Ni5PdSn2 (I4/mmm) was studied in SOGGA11, where its formation enthalpy equals -0.30 eV per atom.
Cs3RbH4Se4 (P1) was studied in MACE-MPA-0 (machine-learned potential) (remark: doubtful: it relaxed to a cell whose proportions differ from the given one's by over 8%), where its formation enthalpy equals -0.75 eV per atom.
RhScTe (#216) ((001)-plane biaxial strain: +2.25%) was studied in r²SCAN, where its total energy per atom referenced to zero strain equals 12.01 meV atom⁻¹ and its mean in-plane stress (negative in compression) equals 4.060 GPa.
Within r²SCAN, Ti3Ru (Fm-3m) is found to have a magnetic moment per atom of 0.72 μB/atom.
Li2O (Pnma) was studied in GGA-PBEsol, where its energy relative to the Fm-3m phase equals 78.39 meV atom⁻¹.
Lu4Sr3O9 (#155) was studied in HISS+SOC, where its calculated VBM–CBM gap equals 5.46 eV.
Within rVV10, HgHI (#1) is found to have a cell volume per atom of 30.0 Å³ per atom.
Within PET-OMat-S (machine-learned potential), ZnPb3S4 (#123) (remark: without LO-TO splitting) is found to have a maximum zone-center phonon frequency (no LO-TO splitting) of 305 cm^-1.
Within SevenNet-0 (machine-learned potential), Nb3MoC2N2 (#156) (remark: without LO-TO splitting) is found to have a maximum zone-center phonon frequency (no LO-TO splitting) of 680 cm^-1.
Within r²SCAN, SnCaBaF8 (#8) is found to have an electron effective mass of 0.76 mₑ.
Within GGA-PBEsol, GaPt2Y3 (#123) is found to have a lowest zone-centre optic mode frequency (negative when imaginary) of 48.94 cm^-1.
Ni2LaZnAs2 (#164) was studied in r²SCAN, where its cell volume per atom equals 16.8 Å³ per atom.
In3CuRh2Mg3 (#189) was studied in GGA-PBEsol, where its near-Fermi-level density of states (DOS, window half-width ≈ 0.2 eV) equals 0.427 states/eV per atom, its Voigt–Reuss–Hill shear modulus equals 43.08 GPa, its aggregate Young's modulus Y (VRH) equals 112.8 GPa, its elastic modulus C11 equals 163.9 GPa, its elastic modulus C12 equals 73.62 GPa and its elastic modulus C13 equals 71.46 GPa.
AlInP2 (#25) was studied in r2SCAN+D4, where its calculated min. direct gap equals 1.804 eV. When Al0.5In0.5P (alloy, F-43m) is measured, the smallest direct gap is 2.61 eV (film, 6e+17 carriers per cm³, p-type cladding layer in laser structure, photoreflectance).
Al4NbLa (#216) was studied in MACE-MPA-0 (machine-learned potential), where its B0 equals 102 GPa.
Zn2CuBa (#166) was studied in GGA-PBEsol, where its direction-averaged resistivity scaling figure of merit (ρ0λ) equals 11.81 10⁻¹⁶ Ω m², its basal-plane ρλ equals 10.32 10⁻¹⁶ Ω m², its ρλ figure of merit for c-axis transport equals 16.57 10⁻¹⁶ Ω m² and its VRH Poisson's ratio equals 0.347.
SnGeSi (P3m1) (-2% biaxial strain in the (0001) plane) was studied in HSE (remark: without LO-TO splitting), where its maximum zone-center phonon frequency (no LO-TO splitting) equals 469 cm^-1.
LuLaS2 (#166) was studied in r²SCAN, where its near-Fermi-level density of states (DOS, window half-width ≈ 0.2 eV) equals 0.427 states/eV per atom, its ⟨vF⟩ equals 6.262 10⁵ m/s, its direction-averaged Drude plasma frequency equals 5.055 eV, its ωp (basal plane) equals 5.177 eV, its Drude ħω_p (c-axis component) equals 4.802 eV and its direction-averaged resistivity scaling figure of merit (ρ0λ) equals 15.09 10⁻¹⁶ Ω m².
Within optB88-vdW, Lu3GeSe2 (#71) is found to have a lowest zone-centre optic mode frequency (negative when imaginary) of -38.03 cm^-1.
Within HSE, Cd3In2GaSb3S3 (Cm) is found to have an electron effective mass of 0.09 mₑ.
Within GGA-PBEsol, AlIn3NAs3 (#8) is found to have a cell volume per atom of 23.0 Å³ per atom.
Within GGA-PBEsol, AgNaS (#67) is found to have a B0 of 30 GPa.
HgCd3S3Se (#156) was studied in r²SCAN (remark: doubtful), where its lattice thermal conductivity at 300 K, averaged over x, y and z equals 2.332 W m⁻¹ K⁻¹, its lattice thermal conductivity in the c direction at 300 K equals 1.449 W m⁻¹ K⁻¹ and its average κL at 300 K (isotopically pure) equals 2.369 W m⁻¹ K⁻¹.
MnP-type platinum silicide ((100)-plane biaxial strain: -1.5%) was studied in GGA-PBEsol, where its lattice parameter along the a axis equals 5.671 Å, its unit cell dimension b equals 3.553 Å, its c equals 5.824 Å, its density equals 12.63 g/cm³, its average distance from each atom to its closest neighbor equals 2.424 Å and its minimum first-shell coordination distance d_min of Pt equals 2.424 Å. As measured, PtSi (oP8, Pnma) has a = 5.93 Å (on the paper's own axes). As measured, unstrained PtSi (Pnma) has a density of 12.4 g/cm³ (300 K).
Al4InAs2P3 (#160) was studied in GGA-PBEsol, where its formation enthalpy equals -0.43 eV per atom.
Within rVV10, Ti2HgCl4 (C2/m) (at 2 GPa) (remark: without LO-TO splitting) is found to have a maximum zone-center phonon frequency (no LO-TO splitting) of 386 cm^-1.
Within GGA-PBEsol, MoTa3GeP3 (#38) is found to have a cell volume per atom of 15.5 Å³ per atom.
Within GGA-PBEsol, LaFeF6 (Fm-3m) (+1.6% biaxial strain in the (110) plane, other dimensions held) is found to have a largest on-site spin moment of 4.072 μB, a total energy per atom referenced to zero strain of 5.272 meV atom⁻¹ and a mean in-plane stress (negative in compression) of 2.648 GPa.
Sc2SbTe (#160) was studied in GGA-PBEsol, where its near-Fermi-level density of states (DOS, window half-width ≈ 0.2 eV) equals 0.662 states/eV per atom, its ⟨vF⟩ equals 3.005 10⁵ m/s, its Voigt–Reuss–Hill shear modulus equals 37.56 GPa, its aggregate Young's modulus Y (VRH) equals 95.44 GPa, its elastic modulus C11 equals 106.9 GPa and its elastic modulus C12 equals 40.93 GPa.
Zn2Ba4As3P (#8) was studied in PBEsol0, where its calculated VBM–CBM gap equals 1.84 eV.
Sr3GeO5 (#215) (in the Ba3GeO5 lattice) was studied in HSE, where its average distance from each atom to its closest neighbor equals 2.194 Å and its mean distance d_avg of the 6 nearest atoms from the Sr site equals 2.717 Å.
Within r²SCAN, Ca2Ba2Sb2O (#139) is found to have a cell volume per atom of 30.5 Å³ per atom.